Computed values

compound	symmetry	method	D_calc [g/cm^3]	mean nearest-neighbor separation [Å]	cell length a [Å]	lattice constant b [Å]	c lattice constant [Å]	β angle of the conventional unit cell [deg]
monoclinic C6Cl2P2S4	P21/c	r2SCAN+D3(BJ)	1.975	1.634	3.889	8.990	16.31	100.8